First-principles data

| compound | symmetry | system | functional | remark | largest atomic spin magnetic moment [μ_B] |
|---|---|---|---|---|---|
| α-cristobalite silica | - | point defect Ga_Si, doped with 25% gallium | DFT (PBE) | - | 0.151 |
| rhombohedral iron palladium | No. 166 | (11-20) face, t_film = 5.3 Å | DFT (PBEsol) | doubtful: differences from other cells or methods may come from unequal k-meshes, smearings or other settings | 3.012 |
| monoclinic KCrP2S7 | No. 5 | - | DFT (PBE) | - | 2.610 |
| orthorhombic MgFeF4 | No. 65 | (100) face, t_film = 13.3 Å | HSEsol | - | 3.446 |
| MnPtS4 | - | two-dimensional (2D) nanosheet | DFT-LDA | - | 2.845 |
| monoclinic Mn2PAsS6 | No. 8 | two-dimensional (2D) nanosheet, 1 layer thick | PBE+D2 | - | 1.909 |
| triclinic H2CuSO5 | No. 2 | - | r2SCAN+rVV10 | - | 0.710 |
| MnS | R-3m | neutral C interstitial, 28-atom cell | DFT (PBE) | doubtful | 4.126 |